Simulation summary

[HSE06 ΔSCF on r²SCAN geometries] monoclinic hafnium(IV) oxide in P21/c, substitutional As impurity at the Hf site (As_Hf), charge -1, atom: O with 3 Hf at 2.08 to 2.13 Å and 1 As at 2.60 Å, 2.6 Å from the defect (remark: such values missed their lab check): core-level O 1s binding-energy shift (relative to the same site in the perfect crystal) = -0.93 eV, core-level O 1s binding-energy shift (relative to the mean over O's sites in the perfect crystal) = -0.67 eV
[r²SCAN ΔSCF] a-In–Ga–Zn–O with cation ratio In:Ga:Zn = 3:1:1, O atom (neighbours Ga at 1.83 Å (which has 4 O), Zn at 1.86 Å (4 O), In at 2.04 Å (5 O); 3.11 Å from the defect) at an O vacancy (charge 0; the missing O was bonded to 1 In and 3 Zn; nearest metals In at 1.2 Å, Zn at 2.0 Å, Zn at 2.4 Å, Zn at 2.8 Å and Zn at 3.3 Å) (remark: not checked against measurements; a learned potential made the glass): core-level O 1s binding-energy shift (relative to its element's mean in the defect-free film) = -0.05 eV
[RPBE ΔSCF on r²SCAN+rVV10 geometries] 0.25 ML O(hcp)/Ru(0001)-(2×2), O atom (bonded to 3 Ru of the surface; one of 2 alike) of reacted O2 (split into 2 × O (on Ru)), adsorbed at a surface density of 0.99 × 10¹⁴ per cm² (remark: not checked against measurements; other products may be lower): core-level O 1s binding-energy shift (relative to O bonded to 2 H in gaseous H2O, after adding the adsorbate-free surface's work function) = -4.86 eV
[RPBE ΔSCF on r²SCAN+rVV10 geometries] clean Mo(110) surface, O atom (in C4H10AlO; bonded to C and Al, and to 2 Mo of the surface) of reacted AlMe2(OiPr) (split into C4H10AlO (on Mo) and CH3 (on Mo)), adsorbed at a surface density of 0.89 × 10¹⁴ per cm² (remark: not checked against measurements; other products may be lower): core-level O 1s binding-energy shift (relative to O bonded to C and Al in gaseous AlMe2(OiPr), after adding the adsorbate-free surface's work function) = -0.19 eV